Computed values

* Na1 P1 Sn1 (No. 14): r²SCAN+rVV10 volume 25.5 Å³/atom
* In4Se3S (P63mc): r²SCAN+rVV10 magnetic moment 0.00 μB/atom